First-principles data

* a Si dangling bond (backed by three C) with added O near the interface of SiO2 on the polar faces of 4H-SiC, 0.8 Å into the 4H-SiC from interface 1, the Si face, (0001), of 4H-SiC against SiO2: HSE06 hybrid DFT (remark: one site in one model; the site was built around H, so may be tight; a lower structure may be missing; not checked against measurements) oxygen binding energy (positive when bound, relative to the free atom) for a charge-conserving reaction at q = 0 4.35 eV